Calculations on tetragonal KN$_{3}$ (based on the r2SCAN crystal structure) with r²SCAN with independent particles and G0W0's gap, where absorption reaches 1 per μm yield a calculated optical gap of 8.17 eV.